Simulation summary

crystal & case & method & Bader charge of Y [e] & Hirshfeld moment of Y [μB] & net spin moment [μB] & shortest Y-W distance [Å] & shortest Y-S distance [Å] \\
\hline
one Y atom on a free-standing 1H-WS2 monolayer with a top-bottom S vacancy pair at the closest possible separation & at its adsorption site & r²SCAN+rVV10 & 1.55 & 0.30 & 1 & 2.87 & 2.98 \\